With r2SCAN on r2SCAN+rVV10 geometries, we obtain for the adsorbed product of the step O-H* + HfCl4 → O-HfCl3* + HCl on hydroxylated bixbyite In2O3(111), with 3.4 bridging OH per nm² (coverage 0.56 per nm²) (remark: the product may have lower forms) an adsorption-induced vacuum level shift ΔE$_{vac}$ (relative to the surface without adsorbate) of 1.24 eV.
Calculations on adsorbed atomic O on fluorinated MgO(111), with 13.1 bridging F per nm² (coverage = 1.09/nm2) with r2SCAN on r2SCAN+rVV10 geometries (remark: a bond of the surface opens) yield an adsorption-induced vacuum level shift ΔE$_{vac}$ (relative to the surface without adsorbate) of 0.00 eV.
With r2SCAN on r2SCAN+rVV10 geometries, we obtain for reacted EtOH (split into C2H5O (on Si) and H (on N)) on beta-Si$_{3}$N$_{4}$ (0001) (clean surface) (coverage = 0.67/nm2) (remark: the surface is metastable, as it has a lower form; other products may be lower) an adsorption-induced vacuum level shift ΔE$_{vac}$ (relative to the surface without adsorbate) of -0.28 eV.
Calculations on reacted GaMe3 (split into C2H6Ga (on O) and CH3 (on Si)) on amorphous SiO2 with 4.1 Si-CH3 per nm² (coverage 0.69 per nm²) with r2SCAN on r2SCAN+rVV10 geometries (remark: one small patch, and a learned potential made the glass; other products may be lower) yield an adsorption-induced vacuum level shift ΔE$_{vac}$ (relative to the surface without adsorbate) of -0.28 eV.
With r2SCAN on r2SCAN+rVV10 geometries, we obtain for reacted AlMe3 (split into C2H6Al (on O and Zn) and CH3 (on In)) on bare a-InGaZnO$_{4}$ (coverage = 0.86/nm2) (remark: one small patch, and a learned potential made the glass; other products may be lower) an adsorption-induced vacuum level shift ΔE$_{vac}$ (relative to the surface without adsorbate) of -0.63 eV.
With r2SCAN on r2SCAN+rVV10 geometries, we obtain for the adsorbed product of the step Si-H* + HfI4 → Si-HfI3* + HI on H-covered Si(100)-p(2×1) with all dimers doubly occupied (one H per dimer Si) (coverage = 0.85/nm2) (remark: the product may have lower forms) an adsorption-induced vacuum level shift ΔE$_{vac}$ (relative to the surface without adsorbate) of 0.04 eV.
Calculations on the adsorbed product of the step O-H* + MoO2Cl2 → O-MoO2Cl* + HCl on TiO$_{2}$(001) (anatase, hydroxylated, terminal OH at 4.7 nm⁻²) (coverage = 0.78/nm2) with r2SCAN on r2SCAN+rVV10 geometries (remark: the real surface's full reconstruction is left out; the product may have lower forms) yield an adsorption-induced vacuum level shift ΔE$_{vac}$ (relative to the surface without adsorbate) of 0.19 eV.
Calculations on reacted PCl3 (split into P (on O) and 3 × Cl (on Al)) on clean α-Al$_{2}$O$_{3}$(0001) (coverage = 0.73/nm2) with r2SCAN on r2SCAN+rVV10 geometries (remark: other products may be lower) yield an adsorption-induced vacuum level shift ΔE$_{vac}$ (relative to the surface without adsorbate) of 1.47 eV.
Calculations on the adsorbed product of the step O-H* + SiMe3(NMe2) → O-SiMe3* + HNMe2 on hydroxylated (0001) surface of hexagonal La$_{2}$O$_{3}$ with 10.0 OH groups per nm² (coverage = 0.83/nm2) with r2SCAN on r2SCAN+rVV10 geometries (remark: one of several forms of this termination; the surface is metastable, as it has a lower form; the product may have lower forms) yield an adsorption-induced vacuum level shift ΔE$_{vac}$ (relative to the surface without adsorbate) of 0.23 eV.
Calculations on reacted Si(nPr)Cl3 (split into C3H7Cl2Si (on Hf and O) and Cl (on Hf)) on hydroxylated monoclinic HfO2(-111), with 2.3 terminal OH and 2.3 bridging OH per nm² (coverage 0.76 per nm²) with r2SCAN on r2SCAN+rVV10 geometries (remark: other products may be lower) yield an adsorption-induced vacuum level shift ΔE$_{vac}$ (relative to the surface without adsorbate) of 0.10 eV.
With r2SCAN on r2SCAN+rVV10 geometries, we obtain for the adsorbed product of the step N-H* + SiH2Cl2 → N-SiH2Cl* + HCl on AlN(10$\bar{1}$0) slab with each top Al terminated by a single NH$_{2}$ and each top N by a single H (coverage = 1.08/nm2) (remark: the product may have lower forms) an adsorption-induced vacuum level shift ΔE$_{vac}$ (relative to the surface without adsorbate) of 1.25 eV.
With r2SCAN on r2SCAN+rVV10 geometries, we obtain for the adsorbed product of the step O-ZnEt* + H2O → O-Zn(OH)* + C2H6 (earlier: ZnEt2 binds at O-H and loses Et as C2H6) on hydroxylated w-ZnO(0001) with a bridging OH coverage of 5.6 nm⁻² (coverage = 0.92/nm2) (remark: the slab has an unscreened polarization field; the product may have lower forms) an adsorption-induced vacuum level shift ΔE$_{vac}$ (relative to the surface without adsorbate) of 1.21 eV.
Calculations on reacted SiMe3(NHSiMe3) (split into C3H9Si (on O) and C3H10NSi (on Zr)) on clean monoclinic ZrO$_{2}$($\bar{1}$11) surface (coverage = 0.75/nm2) with r2SCAN on r2SCAN+rVV10 geometries (remark: other products may be lower) yield an adsorption-induced vacuum level shift ΔE$_{vac}$ (relative to the surface without adsorbate) of -0.50 eV.
Calculations on reacted HCl (split into Cl (on Ga) and H (on As)) on clean GaAs(110) (coverage = 0.74/nm2) with r2SCAN on r2SCAN+rVV10 geometries (remark: other products may be lower) yield an adsorption-induced vacuum level shift ΔE$_{vac}$ (relative to the surface without adsorbate) of 0.27 eV.